Calculated properties

formula; symmetry; system; method; remark; result
LaRu2Zn2C (lanthanum ruthenium zinc carbide); P4/mmm, no. 123; N_C, 1/4 substitution; SOGGA; doubtful: it includes the strain energy of another functional's geometry; substitution energy E_sub -0.78 eV
NaCaClBr2; Cmcm; -; WC; -; hole effective mass (harmonic mean over directions) 1.359 mₑ